Crystal  Space group  Theory  Result
Zr2MnFe3  R-3m  r2SCAN  maximum local magnetic moment 2.88 μ_B; Js 0.91 T; magnitude of the spin polarization at the Fermi level 14 %; energy advantage of parallel spin alignment over the best alternative arrangement 58 meV per magnetic atom
LiBe2H5  C2221  PBE  E_form -0.14 eV per atom